DFT results

Calculations on Ga5InAs2PSb3 [Cm] with WC yield an energy of mixing ΔE_mix (reference states: InGa5As3Sb3 and InGa5P3Sb3, both in space group Cm) of 3.069 meV atom⁻¹.
With LDA, we obtain for InGa5AsP2Sb3 [Cm] (remark: doubtful: it includes the strain energy of another functional's geometry) an energy of mixing ΔE_mix (reference states: InGa5As3Sb3 and InGa5P3Sb3, both in space group Cm) of -0.099 meV atom⁻¹.